First-principles data

We ran RPBE//rev-vdW-DF2 on the reaction Al(iPr-amd)(CH3)* → Al(iPr-amd)* + CH3* on Co(0001) (iPr-amd: N,N'-diisopropylacetamidinate) (remark: this method puts whole depositions too far uphill) and found that its ΔE of reaction with adsorbates at infinite separation is -0.73 eV.
When Al(acac)(CH₃)₂* → Al(CH₃)₂* + acac* on the Al-terminated Ni₂Al₃(101̄1) surface (acac: acetylacetonate) is calculated with rev-vdW-DF2 (remark: this method puts whole depositions too far uphill), the ΔE of reaction with adsorbates at infinite separation is 0.60 eV.